{"compound": "Ca2HfPbO6", "space_group": "P21/c", "system": "(010) surface, 11.6 Å film", "method": "LDA", "E_vac − E_CBM [eV]": 4.4}